First-principles data

Ge5Sn [I-4m2] / DFT-LDA / density of states within about 0.2 eV of the Fermi level: 0.056 states/eV per atom
Au2AgZn [P4/mmm], at 9 GPa / GGA-PBEsol / density of states within about 0.2 eV of the Fermi level: 0.264 states/eV per atom / mean Fermi velocity: 10.63 10⁵ m/s